Simulation summary

BaCaNi4Ge2 in P-6m2, (11-20) surface, 8.1 Å film | DFT (PBEsol) | calculated band gap 0.00 eV
Au4Ag5In, (100)-oriented film, approximately 7 Å thick, indexed in the ordered unit cell, with Pt on the outermost Ag sites | DFT-LDA (remark: doubtful) | work function 5.39 eV
inverse Heusler Fe2CoAl(110) slab, 9.9 Å slab | HISS | calculated band gap 0.00 eV
monoclinic Y3Sc3In2N8 in Pm, neutral V_In defect (site 2 of 2), 32-site supercell | r2SCAN+D3(BJ)-ATM (remark: doubtful: the moment doesn't fit the electron count, so bands are partly filled on this k-mesh) | net spin moment of the cell 2.708 μB | largest spin moment on one atom 0.475 μB
ZrPtIn in F-43m, (110) surface, 6.7 Å film | HSE06 hybrid DFT | work function 3.77 eV
monoclinic B4NP2As in Cm, Si_B defect (next to 3 As and 1 P), 1/16 substitution | r2SCAN+SOC | substitution energy 3.12 eV
ScHf6N8 in Fm-3m | rev-vdW-DF2 | density of states within about 0.4 eV of the Fermi level 0.160 states/eV per atom
tetragonal Sc2Rh4ZnGa in P4/mmm, neutral V_Ga defect, 32-atom cell, chemical potentials of the pure elements | HSE06 hybrid DFT (remark: doubtful: it includes the strain energy of another functional's geometry) | formation energy 4.46 eV
tetragonal Sc4ZrPd5 in P4/mmm, Mg_Sc defect (site 2 of 2), with 25% magnesium | HSE12 (remark: doubtful: it relaxed to a cell whose proportions differ from the given one's by over 8%) | density of states within about 0.4 eV of the Fermi level 0.462 states/eV per atom
MnFe3Co in Cm | r2SCAN meta-GGA (remark: doubtful) | lowest optical phonon at the zone centre (negative if imaginary) 146.7 cm⁻¹
tetragonal Al2GeTe(110) slab in I-42d, 6.3 Å slab | SCAN | electron affinity 4.96 eV
hexagonal Sr3FeN3 in P6_3/m, neutral V_Fe defect, 28-site supercell | DFT (PBEsol) | density of states within about 0.4 eV of the Fermi level 0.457 states/eV per atom | spin polarisation near the Fermi level -2.85 % | net spin moment of the cell 1.825 μB | largest spin moment on one atom 1.248 μB
hexagonal ScZrNi4Al2 in P-6m2 | mBEEF (remark: doubtful: it includes the strain energy of another functional's geometry) | formation energy -0.68 eV per atom
tetragonal Sr8Ca in I4/mmm | r2SCAN+rVV10 | volume 54.1 Å³ per atom
orthorhombic Na2FeSe2 in Ibam | MN15-L (remark: not the ground state) | largest spin moment on one atom 3.520 μB
monoclinic V3Se4(010) slab in C2/m, 5.0 Å slab | DFT (PBEsol) (remark: not the ground state) | net magnetic moment 0.23 μB per atom
trigonal NbW4CN4 in P3m1, O_N defect (site 2 of 4), 1/16 substitution | r2SCAN meta-GGA | density of states within about 0.4 eV of the Fermi level 0.300 states/eV per atom
triclinic Pd6Bi5AsSb2 in P1, two solute atoms far from each other | DFT (PBEsol) | shortest distance between the two As atoms 4.898 Å
hexagonal Nb2V3Al in P6_3/mmc | r2SCAN meta-GGA | density of states within about 0.4 eV of the Fermi level 1.034 states/eV per atom
monoclinic Pd6Au5Ag(001) slab in P2/m, 20.6 Å slab | optPBE-vdW (remark: doubtful: it includes the strain energy of another functional's geometry) | surface energy 1.13 J/m²
hexagonal Zr4SiC2P(11-20) slab in P-6m2, 6.7 Å slab | DFT (PBEsol) | work function 3.17 eV
tetragonal MgZrN2(101) slab in I4_1/amd, 12.0 Å slab | r2SCAN+SOC | ionization potential 4.38 eV
hexagonal Bi3Se3O(0001) slab in P6_3/m, 9.0 Å slab | r2SCAN meta-GGA | surface energy 0.19 J/m²
MgSc2MnO6 in R-3, (11-20) surface, 10.5 Å film | DFT-LDA | electron affinity 4.72 eV
CoNi5Zn6 in Cmmm, (010) surface, 17.4 Å film | r2SCAN meta-GGA | work function 4.73 eV
orthorhombic Zr2Ta6Rh in Immm | r2SCAN meta-GGA | density 13.79 g/cm³ | mean distance to the nearest neighbour 2.801 Å | lattice constant a 3.338 Å | lattice constant b 9.897 Å | lattice constant c 9.996 Å | mean distance from Zr to its 14 nearest neighbours 3.105 Å
Na2SO3 in P-3, neutral Na vacancy (site 3 of 3), 36-atom cell, from the pure elements | DFT (PBEsol) | formation energy 3.61 eV
WSe2, Sc_W defect in a sheet, with 25% scandium | MS2 | calculated widest gap near the Fermi level 0.655 eV | calculated gap between filled and empty levels 0.000 eV
monoclinic Mg3Zn2Cd4Se9 in Cm | PET-MAD-S 1.6 (machine-learned potential) | volume 26.5 Å³ per atom
hexagonal Ca2RhZn3 in P6_3/mmc | DFT (PBEsol) | density of states within about 0.4 eV of the Fermi level 0.508 states/eV per atom | shear modulus (Hill average) 30.72 GPa | Young's modulus (Hill average) 80.52 GPa | elastic constant C11 96.19 GPa | elastic constant C12 46.71 GPa | elastic constant C13 58.63 GPa
tetragonal Rb2TlFeO4 in I-4 | GW (G0W0 from r2SCAN) (remark: not the ground state) | calculated band gap 1.52 eV
hexagonal NbCu2 in P6_3/mmc | HSE06 hybrid DFT | density of states within about 0.4 eV of the Fermi level 0.835 states/eV per atom